DFT results

When trigonal LaYO3 (lanthanum yttrium oxide) (P3m1, No. 156) (biaxially strained by -2.25% in the (0001) plane) is calculated with PET-OMat-S (machine-learned potential), the atomic volume is 14.9 Å³ per atom.